DFT (PBEsol) run on CdAg2SiTe4 (No. 121), temperature: 300 finished: largest eigenvalue of the κl tensor at 300 K (Peierls–Boltzmann equation, DFT-PBEsol) = 1.31 W/(m K), κl,avg (300 K, isotopically pure, BTE, PBEsol) = 1.25 W/(m K), four-phonon scattering fraction for heat-carrying phonons at 300 K (BTE, PBEsol) = 27.4 %, MFP above which phonons contribute half of κL at 300 K from the Boltzmann transport equation with PBEsol = 42.2 nm, PBEsol lattice thermal conductivity κa at T = 300 K from the Peierls–Boltzmann equation = 1.31 W/(m K), lattice thermal conductivity along the b axis at 300 K from the Boltzmann transport equation with PBEsol = 1.31 W/(m K)
DFT (PBEsol) run on alpha-Al2O3 (R-3c), temperature: 300 finished: largest eigenvalue of the κl tensor at 300 K (Peierls–Boltzmann equation, DFT-PBEsol) = 36.66 W/(m K), κl,avg (300 K, isotopically pure, BTE, PBEsol) = 34.73 W/(m K), four-phonon scattering fraction for heat-carrying phonons at 300 K (BTE, PBEsol) = 3.4 %, MFP above which phonons contribute half of κL at 300 K from the Boltzmann transport equation with PBEsol = 50.0 nm, PBEsol lattice thermal conductivity κa at T = 300 K from the Peierls–Boltzmann equation = 33.69 W/(m K), lattice thermal conductivity along the b axis at 300 K from the Boltzmann transport equation with PBEsol = 33.69 W/(m K); vs measured: thermal conductivity = 0.3 W/(cm K), or 30 W/(m K) (corundum, in the basal plane, 298 K)